Simulation summary

C in Fd-3m, interstitial Cl, charge +1
functional: DFT (r2SCAN)
on-site force constant of Cl along the softest direction: 17.6 eV/Å²
on-site IFC of Cl (intermediate axis): 54.1 eV/Å²
on-site spring constant k_max of chlorine in the direction of greatest stiffness: 118 eV/Å²